Calculated properties

* thermal ALD growth of Ir on the Ir(100) substrate with an Ir(MeCp)(chd) half-cycle followed by the NH₃ half-cycle, doses: 10 Pa for 2 s then 100 Pa for 10 s, with 5 s purges, chd: 1,3-cyclohexadiene: a mean-field microkinetic model on optB88-vdW//rev-vdW-DF2 (worse than guessing on published processes) (remark: this model missed its lab check; depends on steps whose barriers are unknown; the precursor already loosens a ligand as it lands; the model has no sink for the precursor's carbon, so any that stays limits growth; no growth of Ir, with solid C favoured; that may be false, as this functional puts deposition too far uphill) net number of Ir atoms deposited per unit area per cycle at 100 °C 0.00 atoms/nm², net number of Ir atoms deposited per unit area per cycle at 200 °C 0.00 atoms/nm², net number of Ir atoms deposited per unit area per cycle at 300 °C 0.11 atoms/nm²